Calculated properties

r²SCAN run on LiO₃Te (#146) finished: mass density = 5.29 g/cm3, ΔE vs. competing phases = 89 meV atom⁻¹, cohesive energy = 3.88 eV per atom
r2SCAN+rVV10 run on As₂P₂Si₂W (#160) finished: mass density = 5.40 g/cm3, ΔE vs. competing phases = 40 meV atom⁻¹, cohesive energy = 4.67 eV per atom
r²SCAN run on L10 CoNi finished: mass density = 9.19 g/cm3, ΔE vs. competing phases = 3 meV atom⁻¹, cohesive energy = 4.70 eV per atom, DOS at the Fermi level = 0.62 per eV per atom
GGA-PBE run on AuMgSb (#186) finished: mass density = 8.12 g/cm3, ΔE vs. competing phases = 93 meV atom⁻¹, cohesive energy = 2.75 eV per atom, DOS at the Fermi level = 0.24 per eV per atom
r2SCAN+rVV10 run on Cu₃LiP₄Sc₂ (#156) finished: mass density = 4.41 g/cm3, ΔE vs. competing phases = 47 meV atom⁻¹, cohesive energy = 4.49 eV per atom, DOS at the Fermi level = 0.39 per eV per atom
r²SCAN run on BaO₈Pb₂V₂ (#166) finished: mass density = 6.73 g/cm3, ΔE vs. competing phases = 11 meV atom⁻¹, cohesive energy = 5.48 eV per atom
r²SCAN run on InNi₂Sn₃ (#42) finished: mass density = 8.78 g/cm3, ΔE vs. competing phases = 92 meV atom⁻¹, cohesive energy = 3.66 eV per atom, DOS at the Fermi level = 0.38 per eV per atom
r²SCAN run on AuCV₂ (#194) finished: mass density = 10.44 g/cm3, ΔE vs. competing phases = 8 meV atom⁻¹, cohesive energy = 5.54 eV per atom, DOS at the Fermi level = 0.51 per eV per atom